DFT results

amorphous InGaZnO4 (cooled at 3 K/ps), Ga atom (bonded to 4 O; 2.34 Å from the defect) at interstitial H (charge +1; as a hydroxyl; nearest metals Ga at 2.3 Å, In at 2.5 Å, In at 2.8 Å, In at 3.1 Å and Zn at 3.2 Å)
functional: r²SCAN
remark: not checked against measurements; a learned potential made the glass; without the cell's charged background, about 0.2 eV higher per unit of positive charge; with the core hole its sign may differ
initial-state Ga 1s core-level binding energy shift relative to the Ga average in the defect-free film: 0.19 eV
initial-state chemical shift of the Ga 1s XPS binding energy from the same atom's defect-free value: 0.18 eV